{"compound": "MgPdAuGa", "space_group": "F-43m, no. 216", "method": "r²SCAN", "real part ε_1 of the complex permittivity for 633 nm light": -7.3, "dielectric loss factor ε″ at 633 nm wavelength": 2.5}
{"compound": "Mn2NbSi", "space_group": "Fm-3m, no. 225", "method": "r²SCAN", "real part ε_1 of the complex permittivity for 633 nm light": 11, "dielectric loss factor ε″ at 633 nm wavelength": 17}
{"compound": "Ca2AgAu", "space_group": "P2_1/m, no. 11", "method": "r²SCAN", "real part ε_1 of the complex permittivity for 633 nm light": -6.2, "dielectric loss factor ε″ at 633 nm wavelength": 9.9}
{"compound": "BaCuAl6", "space_group": "P4/mmm", "method": "r²SCAN", "real part ε_1 of the complex permittivity for 633 nm light": 6.6, "dielectric loss factor ε″ at 633 nm wavelength": 28}
{"compound": "Mg3Rh3In", "space_group": "R-3m, no. 166", "method": "r²SCAN", "real part ε_1 of the complex permittivity for 633 nm light": -4.4, "dielectric loss factor ε″ at 633 nm wavelength": 22}
{"compound": "HfPd6Ge", "space_group": "Cmmm", "method": "r²SCAN", "real part ε_1 of the complex permittivity for 633 nm light": 4.8, "dielectric loss factor ε″ at 633 nm wavelength": 29}
{"compound": "Hf3C2As", "space_group": "P6_3/mmc, no. 194", "method": "r²SCAN", "real part ε_1 of the complex permittivity for 633 nm light": 14, "dielectric loss factor ε″ at 633 nm wavelength": 22}
{"compound": "Pd6Bi2P", "space_group": "Fm-3m", "method": "r²SCAN", "real part ε_1 of the complex permittivity for 633 nm light": -3.0, "dielectric loss factor ε″ at 633 nm wavelength": 24}